Calculated properties

GaAl2BSb4 in P3m1 was studied in PET-MAD-S 1.6 (machine-learned potential), where its atomic volume equals 26 A^3/atom.